First-principles data

Crystal; System; Method; Remark; Result
substitutional Cl at the O site in low-density amorphous InGaZnO4 (ρ = 4.75 g/cm³); O site originally coordinated by three Zn (1.95, 2.00, 2.05 Å) and one In (2.06 Å), E_F at the CBM, referenced to ½Cl2 and ½O2; r2SCAN; "a learned potential made the glass; not checked against measurements; one site in one model; in a larger cell the conduction band may take its electrons; includes a lasting rearrangement of the glass"; E_f (q = -1) 1.73 eV
amorphous SiO2 bearing 4.1 OH groups per square nanometer; "C atom (in CH3Ga; bonded to 3 H and Ga) of the adsorbed product of the step O-H* + O-GaMe2* → (O)2GaMe* + CH4 (earlier: GaMe3 binds at O-H and loses Me as CH4), surface coverage 0.69 nm⁻²"; PBEsol ΔSCF on r²SCAN+rVV10 geometries; "not checked against measurements; one small patch, and a learned potential made the glass; the surface is metastable, as it has a lower form; the product may have lower forms"; C 1s BE shift relative to C coordinated to 3 H and one Ga in trimethylgallium (TMG) vapor 0.73 eV